Simulation summary

Q: What does RPBE give for W diffusion along the Σ3 (112)[1-10] symmetric tilt grain boundary in fcc Rh (remark: the same calculation in r2SCAN missed its lab check)?
A: The diffusion activation energy along [1-10], including any defect formation is 2.69 eV, the diffusion activation energy along [11-1], including any defect formation is 2.68 eV, the activation energy difference relative to bulk diffusion, along the easiest direction is -1.22 eV and the lowest grain-boundary diffusion activation energy relative to bulk, including the segregation energy is -1.27 eV.